DFT results

formula	case	method	remark	result
clean (0001) surface of ruthenium	reaction Mo(NMe2)4 → Mo(NMe2)3* + NMe2* (Mo(NMe2)4 = tetrakis(dimethylamido)molybdenum), 1.01 nm² cell	r2SCAN+rVV10	not checked against measurements	E(adsorbed products) − E(separated reactants) -5.26 eV
reaction AlH(CH3)2* → AlH(CH3)* + CH3* on Al-terminated θ-CuAl2(001) precovered with 15.7 Al per nm²	1.46 nm² cell	optB88-vdW//rev-vdW-DF2	this method puts whole depositions too far uphill	reaction energy relative to isolated adsorbed species, without coadsorbate interactions -0.09 eV
reaction CH3CH2C(O)CCHC* + O* → CH3CHC(O)CCHC* + OH* on the Mo(110) surface	-	RPBE//rev-vdW-DF2	not checked against measurements	reaction energy relative to isolated adsorbed species, without coadsorbate interactions 1.09 eV
the reaction Al(N(CH3)2)F2* → Al(N(CH3)2)F* + F* on Al/Ni-terminated NiAl(110)	-	optB88-vdW//rev-vdW-DF2	this method puts whole depositions too far uphill	reaction energy relative to isolated adsorbed species, without coadsorbate interactions 0.79 eV
W(110) at a terrace loading of 3.5 Cl/nm²	etch step *WOCl2 + *Cl → WOCl3(g) (the W is an adatom, and takes Cl from the terrace), 1.13 nm² cell	rev-vdW-DF2//r2SCAN+rVV10	not checked against measurements; the open-shell product is less sure	E_rxn to the isolated products 5.40 eV
hydroxylated α-cristobalite SiO2(101) (single silanols, 4.9 OH/nm²)	reaction O-SiH(NMe2)2* + NH2 → O-SiH(NMe2)(NMeCH2)* + NH3 (hydrogen abstraction by a radical; following O-H* + SiH(NMe2)3 → O-SiH(NMe2)2* + HNMe2; the grafted Si is bonded to one O of the surface), 1.63 nm² cell	RPBE//r2SCAN+rVV10	not checked against measurements	energy of the separated products relative to the separated reactants -0.75 eV; energy of the adsorbed products relative to the separated reactants, prior to desorption -0.75 eV; desorption energy of the gaseous byproduct 0.00 eV
splitting of surface-bound Ir(CF3C(O)CC(CF3)O)(CO)2 into surface-bound Ir(CO)2 and CF3C(O)CC(CF3)O on iridium(111)	-	r2SCAN+rVV10//rev-vdW-DF2	this method puts whole depositions too far uphill	reaction energy relative to isolated adsorbed species, without coadsorbate interactions 0.22 eV
SiH4* + Cl* → SiH3* + HCl* on Rh(111) (4.0 Cl/nm² precoverage)	1.01 nm² cell	RPBE//rev-vdW-DF2	not checked against measurements; an adsorbed state may be short-lived; it may split as it lands	reaction energy relative to isolated adsorbed species, without coadsorbate interactions -0.62 eV